HISS run on LaHS2 (P21/m) finished: computed band gap Eg = 3.8 eV
DFT-r2SCAN run on Zn3Be3Te4Se2 (P1) finished: reciprocal of the direction-averaged inverse hole effective mass = 0.322 mₑ, highest Gamma-point phonon wavenumber of the calculated cell = 472.1 1/cm, excess enthalpy over a mechanical mixture of R3m BeZnTe2 and R3m BeZnSe2 = 18.22 meV atom⁻¹